SCAN+rVV10 gives a two-dimensional crystal of MgSnO2 (Pmm2) (1L) a cleaving energy of 0.32 J m-2.